TaW2C2 in C2/m by DFT-PBEsol => lattice constant a 5.266 Å, lattice constant b 3.038 Å, lattice constant c 7.555 Å, density 16.17 g/cm³, mean distance to the nearest neighbour 2.132 Å, mean distance from Ta to its 6 nearest neighbours 2.205 Å
PtCuAl in P-3m1 by DFT-r2SCAN => lattice constant a 4.253 Å, lattice constant c 5.219 Å, density 11.60 g/cm³, mean distance to the nearest neighbour 2.547 Å
Na3Cl2Br in P-3m1 by DFT-HSE06 => lattice constant a 4.073 Å, lattice constant c 9.976 Å, density 2.547 g/cm³, mean distance to the nearest neighbour 2.864 Å
Ru5GeSi4 in P4/mmm by DFT-r2SCAN => lattice constant a 2.929 Å, lattice constant c 14.69 Å, density 9.093 g/cm³, mean distance to the nearest neighbour 2.529 Å
Li4CaSb2 in R-3m by DFT-PBEsol => lattice constant a 4.635 Å, lattice constant c 23.98 Å, density 3.477 g/cm³, mean distance to the nearest neighbour 2.801 Å
TaAu2Cu in P4mm by DFT-r2SCAN => lattice constant a 2.870 Å, lattice constant c 7.793 Å, density 16.51 g/cm³, mean distance to the nearest neighbour 2.736 Å
BeZn2O3 in Imm2 by DFT-r2SCAN => lattice constant a 2.985 Å, lattice constant b 9.104 Å, lattice constant c 4.372 Å, density 5.249 g/cm³, mean distance to the nearest neighbour 1.758 Å
SnGeSi6 in Pmm2, at a pressure of 2 GPa by DFT-HSE06 => lattice constant a 3.928 Å, lattice constant b 3.928 Å, lattice constant c 11.16 Å, density 3.470 g/cm³, mean distance to the nearest neighbour 2.383 Å, shortest distance from Ge to its first shell of neighbours 2.396 Å
PbB2Se4 in I422 by DFT-r2SCAN => lattice constant a 7.534 Å, lattice constant c 5.512 Å, density 5.782 g/cm³, mean distance to the nearest neighbour 2.232 Å, mean distance from Se to its 2 nearest neighbours 2.071 Å
LaCuAl2Ga in I4mm, +1.5% biaxial strain in the (001) plane by DFT-r2SCAN => lattice constant a 4.304 Å, lattice constant c 10.57 Å, density 5.530 g/cm³, mean distance to the nearest neighbour 2.600 Å, shortest distance from Al to its first shell of neighbours 2.467 Å, longest distance from Al to its first shell of neighbours 3.043 Å
RbBa2TaO5 in Immm by DFT-r2SCAN => lattice constant a 4.060 Å, lattice constant b 6.530 Å, lattice constant c 12.08 Å, density 6.442 g/cm³, mean distance to the nearest neighbour 2.276 Å, shortest distance from Ba to its first shell of neighbours 2.648 Å
AlB5N6 in P3m1, under biaxial strain of +0.75% in the (0001) plane by DFT-r2SCAN => lattice constant a 2.665 Å, lattice constant c 13.13 Å, density 3.396 g/cm³, mean distance to the nearest neighbour 1.576 Å, shortest distance from N to its first shell of neighbours 1.529 Å, longest distance from N to its first shell of neighbours 1.629 Å